{"compound": "rhodium monosilicide", "space_group": "Pnma, orthorhombic", "system": "interstitial iodine (I_i) diffusion, stable configuration: substitutional I on the Si sublattice plus the ejected Si atom", "method": "RPBE on rescaled r2SCAN geometries", "remark": "not checked against measurements; the lowest interstitial has a host atom off its site, which may take a high barrier to reach; the small cell strains the interstitial, raising its energy; the small cell strains the saddle, raising its energy; a lower path may have been missed", "migration barrier for diffusion within the (100) plane (without zero-point energy) [eV]": 2.54, "migration barrier for diffusion within the (100) plane (with zero-point energy from r2SCAN) [eV]": 2.53}
{"compound": "gaseous GaMePh", "system": "name: methyl(phenyl)gallium", "method": "G0W0@ωB97X-D3(BJ)//ωB97X-D3(BJ)", "remark": "not checked against measurements", "binding energy of occupied level 7 (counted from the highest, with levels of like energy grouped) [eV]": 12.5, "binding energy of occupied level 8 (counted from the highest, with levels of like energy grouped) [eV]": 12.7, "binding energy of occupied level 9 (counted from the highest, with levels of like energy grouped) [eV]": 13.9, "binding energy of occupied level 10 (counted from the highest, with levels of like energy grouped) [eV]": 14.3, "binding energy of occupied level 11 (counted from the highest, with levels of like energy grouped) [eV]": 14.8, "binding energy of occupied level 12 (counted from the highest, with levels of like energy grouped) [eV]": 15.4}
{"compound": "GaAlAs2 (P-4m2) doped with magnesium to 6.8×10²⁰ cm⁻³ (6.25% of the gallium sites)", "system": "chemically ordered alloy, periodic neutral impurities, r2SCAN lattice of the undoped host, spin-orbit coupling neglected", "method": "r²SCAN", "remark": "the same calculation in HSE06 missed its lab check", "rise of the absorption edge (undoped host with as many holes in rigid bands) [eV]": 0.266, "optical effective mass (undoped host with as many holes in rigid bands) [m_e]": 0.484, "unscreened plasma energy (undoped host with as many holes in rigid bands) [eV]": 1.40}
{"compound": "silicon–chlorine bond cleavage by HF in aqueous media on a halogen-etched silicon surface modeled as a Si(SiH3)3–Cl cluster", "system": "associative pathway, 3 additional explicit waters, etchant concentration 1 mol/L", "method": "ωB97M-V/SMD//B3LYP-D4", "remark": "this method missed its lab check; the change with temperature is unreliable; a lower path may exist", "Gibbs energy barrier at 80 °C (largest rise from the reactants or any minimum reached first) [kJ/mol]": 35.4, "log10 of the Eyring rate per bond in s⁻¹ (80 °C, 1 mol/L of etchant)": 7.6}